Calculated properties

crystal, symmetry, method, remark, result
La₃Ru, Pnma, r²SCAN, -, elastic tensor component C11 67.8 GPa; elastic tensor component C12 26.8 GPa; elastic tensor component C13 27.0 GPa; elastic tensor component C22 54.3 GPa; elastic tensor component C23 29.2 GPa; elastic tensor component C33 52.1 GPa
Fe3Zn2, P-1, r²SCAN, -, partial DOS of Fe 3d states at E_F per eV and Fe atom 0.49; partial DOS of Zn 3d states at E_F per eV and Zn atom 0.013
LiSe₂Tb, R3̄m, HSE06, 4f levels left out, calculated minimum direct band gap 3.52 eV
darapskite (Na₃(NO₃)(SO₄)·H₂O), -, r2SCAN+rVV10, -, shortest H–O bond length 0.97 angstrom; shortest N–O bond length 1.25 angstrom; shortest S–O bond length 1.47 angstrom; shortest Na–O bond length 2.27 angstrom